Simulation summary

the reaction Ru(dmpd)2* + H* → Ru(dmpd)* + Hdmpd* on Ru(10-15) (Hdmpd: 2,4-dimethyl-1,3-pentadiene, dmpd: 2,4-dimethylpentadienyl) was studied in harmonic transition-state theory on r2SCAN+rVV10//rev-vdW-DF2 (remark: the same calculation in rev-vdW-DF2 missed its lab check on barriers; only an estimate, as no saddle converged), where its log10 of the forward rate constant in s⁻¹ (200 °C, per site at unit coverages) equals -4.6, its log10 of the forward rate constant in s⁻¹ (300 °C, per site at unit coverages) equals -1.4, its log10 of the forward rate constant in s⁻¹ (400 °C, per site at unit coverages) equals 0.9 and its log10 of the backward rate constant in s⁻¹ (300 °C, per site at unit coverages) equals -15.4. the reaction MoH2Cp2* → MoH2(cyclo[CCHCHCHCH])(Cp)* + H* on Mo(110) precovered with 11.4 NH per nm² (1.75 nm² cell) was studied in harmonic transition-state theory on r2SCAN+rVV10//rev-vdW-DF2 (remark: the same calculation in rev-vdW-DF2 missed its lab check on clean surfaces' barriers; it may split as it lands; the layer rearranges into a higher form than its reference, and a lower one may exist; the barrier may be too low, as DFT didn't follow the whole path; may be too fast, as any rise to the separated fragments isn't counted), where its log10 of the forward rate constant in s⁻¹ (200 °C) equals -1.5, its log10 of the forward rate constant in s⁻¹ (300 °C) equals 0.9 and its log10 of the forward rate constant in s⁻¹ (400 °C) equals 2.6.